Simulation summary

h-BN-like AlN constrained to flat layers with 50% cation-site Sc forming continuous columns along [0001] (stress-free, Al24Sc24N48 cell) was studied in r2SCAN+rVV10, where its mean Bader charge on Al atoms equals 2.50 e, its mean Bader charge on Sc atoms equals 1.89 e and its mean Bader charge on N atoms equals -2.19 e.
(Al, Ta) co-doped monoclinic Hf0.5Zr0.5O2 (P21/c) with 3.12% Al and 3.12% Ta on the cation sites (stress-free, one quasi-random Hf15Zr15AlTaO64 cell) was studied in r2SCAN+rVV10, where its mean Bader charge on Al atoms equals 2.60 e, its mean Bader charge on Hf atoms equals 2.72 e, its mean Bader charge on Zr atoms equals 2.68 e, its mean Bader charge on Ta atoms equals 3.04 e and its mean Bader charge on O atoms equals -1.35 e.